DFT results

Compound & Symmetry & Functional & Elastic shear modulus [GPa] & Young modulus [GPa] \\
\hline
CoAuSn2 & P-3m1 & r²SCAN+rVV10 & 47 & 124 \\
beta-NiUO$_4$ & - & r²SCAN+U & 63 & 161 \\
Pt$_{15}$AgSi$_8$ & I$\bar{4}$m2 & r2SCAN & 69 & 186 \\
Ga$_4$AsSe$_3$ & I4/mmm & r²SCAN+rVV10 & 39 & 100 \\
HfTi2N4 & Cmcm & r2SCAN & 169 & 418 \\
NbPd15Se32 & P1 & r2SCAN & 24 & 63 \\
Cd5SeS4 & Cmc21 & r2SCAN & 16 & 45 \\
DyCd$_2$ & P6/mmm & r2SCAN & 35 & 88 \\
LiCu$_2$Sn & P6$_3$/mmc & PBEsol & 49 & 125 \\
Li$_2$MnF$_4$ & C2/c & r²SCAN+U & 16 & 43 \\
ZnAl2GeN4 & Pmn21 & r²SCAN+rVV10 & 117 & 294 \\
half-Heusler LiMgSb & F$\bar{4}$3m & r2SCAN & 29 & 71 \\
La4In2O & I4/mmm & r²SCAN+rVV10 & 26 & 67 \\
CaPt2AlSi & P4/nmm & r2SCAN & 22 & 61 \\
Cu$_2$ZnSiSeS$_3$ & Cm & r2SCAN & 36 & 96 \\
NbBr$_2$ & C2/m & r²SCAN+rVV10 & 13 & 33 \\